First-principles data

compound  system  method  remark  initial-state Zn 1s binding-energy shift (relative to its element's mean in the defect-free film) [eV]  initial-state Zn 1s binding-energy shift (relative to the same atom without the defect) [eV]
amorphous indium-zinc oxide (1:5 In:Zn)  Zn atom (neighbours O at 1.94, 1.96, 1.99 and 2.07 Å; nearest metal Zn at 2.76 Å; 2.83 Å from the defect) at interstitial H (charge +1; as a hydroxyl; nearest metals In at 2.5 Å, Zn at 2.5 Å, Zn at 2.6 Å, Zn at 2.8 Å and Zn at 2.8 Å)  r2SCAN  not checked against measurements; a learned potential made the glass; includes a lasting rearrangement of the glass; without the cell's charged background, about 0.2 eV higher per unit of positive charge; with the core hole its sign may differ  0.05  0.56
amorphous 2:1:3 indium-gallium-zinc oxide  Zn atom (bonded to 4 O; 3.56 Å from the defect) at an O vacancy holding two H (charge 0; as two H on metals; the missing O was bonded to 2 In and 2 Zn; nearest metals In at 2.2 Å, In at 2.2 Å, Zn at 2.4 Å, Zn at 3.1 Å and Zn at 3.1 Å)  r2SCAN  not checked against measurements; a learned potential made the glass; with the core hole its sign may differ  -0.25  -0.24